Calculated properties

Task: estimate the PBE result for ordered Cs₁.₅Rb₁.₅OBr [Fmmm, no. 69] ((001) biaxial strain, ε∥ = +3%, ε⊥ = 0).
Answer: energy relative to the unstrained cell 7.217 meV/atom and mean in-plane stress, positive in tension 0.985 GPa

Q: What does Stillinger-Weber (force field) give for ordered CdS₀.₅Se₀.₅ [P4̄m2, no. 115] ((001) biaxial strain, ε = -3.6%)?
A: The energy relative to the unstrained cell is 23.90 meV/atom and the mean in-plane stress, positive in tension is -4.188 GPa.

Task: estimate the PBE result for BaPbZr₂O₆ [Pmm2, no. 25] ((100) biaxial strain, ε∥ = +3%, ε⊥ = 0).
Answer: energy relative to the unstrained cell 19.65 meV/atom and mean in-plane stress, positive in tension 6.500 GPa

Q: What does PBEsol give for TiSi₂O₆ [C222, no. 21] (under uniaxial strain of +1% in the [100] direction)?
A: The energy relative to the unstrained cell is 0.497 meV/atom and the uniaxial stress, positive in tension is 1.061 GPa.

Q: What does MACE-MPA-0 (machine-learned potential) give for In6WO12 [R-3] (-0.75% biaxial strain in the (0001) plane)?
A: The energy relative to the unstrained cell is 1.046 meV/atom and the mean in-plane stress, positive in tension is -1.758 GPa.

Q: What does SevenNet-l3i5 (machine-learned potential) give for TiTa3NbC5 [R3m] (+0.75% biaxial strain in the (10-10) plane)?
A: The energy relative to the unstrained cell is 1.974 meV/atom and the mean in-plane stress, positive in tension is 3.775 GPa.

Q: What does LDA give for a free-standing 2D crystal of ScSbSeTe₂ (under an in-plane biaxial strain of +2%)?
A: The energy relative to the unstrained cell is 6.399 meV/atom and the mean in-plane stress, positive in tension is 1.718 N/m.

Q: What does PBE give for ordered CdAl₀.₅In₁.₅O₄ [R3̄m, no. 166] ((0001) biaxial strain, ε = +1.2%)?
A: The energy relative to the unstrained cell is 2.855 meV/atom and the mean in-plane stress, positive in tension is 2.969 GPa.

Q: What does SevenNet-l3i5+D3(BJ) (machine-learned potential) give for HfSn2SiO8 [Cmm2] (-2.25% uniaxial strain along [010])?
A: The energy relative to the unstrained cell is 8.263 meV/atom and the uniaxial stress, positive in tension is -10.74 GPa.

Task: estimate the MACE-MPA-0 (machine-learned potential) result for a sheet of WS2 (+0.75% uniaxial strain in its plane, at right angles to a shortest lattice vector).
Answer: energy relative to the unstrained cell 0.400 meV/atom and uniaxial stress, positive in tension 0.539 N/m

Q: What does MACE-MPA-0+D3(BJ) (machine-learned potential) give for InAl₂As₃ [C222, no. 21] (under uniaxial strain of -1.6% in the [010] direction)?
A: The energy relative to the unstrained cell is 0.816 meV/atom and the uniaxial stress, positive in tension is -0.658 GPa.

Task: estimate the SevenNet-0 (machine-learned potential) result for Cd₂TiGeO₆ [R3, no. 146] ((0001) biaxial strain, ε∥ = +2%, ε⊥ = 0).
Answer: energy relative to the unstrained cell 11.37 meV/atom and mean in-plane stress, positive in tension 7.236 GPa

Q: What does PBEsol give for W₂MoSi₆ [C222, no. 21] ((010) biaxial strain, ε = -2%)?
A: The energy relative to the unstrained cell is 18.49 meV/atom and the mean in-plane stress, positive in tension is -11.36 GPa.

Task: estimate the revPBE+D3(BJ) result for AuTeI [P2₁/c, no. 14] ((010) biaxial strain, ε = -3%) (remark: doubtful: it includes the strain energy of another functional's geometry).
Answer: energy relative to the unstrained cell 0.026 meV/atom

Task: estimate the Stillinger-Weber (force field) result for ordered ZnS₀.₅Se₀.₅ [P3m1, no. 156] (+3% axial strain along [112̄0] at fixed cross-section).
Answer: energy relative to the unstrained cell 7.186 meV/atom and uniaxial stress, positive in tension 3.549 GPa

Q: What does PBE give for cubic cobalt(II,III) oxide (under uniaxial strain of +0.75% in the [001] direction) (remark: doubtful)?
A: The energy relative to the unstrained cell is 0.077 meV/atom and the uniaxial stress, positive in tension is 0.657 GPa.